Computed values

| Compound | Symmetry | Case | Theory | Remark | A_iso(²⁹Si) [MHz] | Anisotropic ²⁹Si hyperfine constant b (A∥ = a + 2b) [MHz] |
|---|---|---|---|---|---|---|
| 4H-SiC | P63mc | Al on Si's site next to Si on C's site, 4H polytype, charge 0, spin 1/2, on the quasi-cubic site of C and the quasi-cubic site of Si, about C3v symmetry, nucleus: Si with 4 C at 1.90 Å, 3.2 Å from the atom with the most spin | PBEsol on HSE06 geometries | the isotropic part lacks core polarization | -23.9 | -0.32 |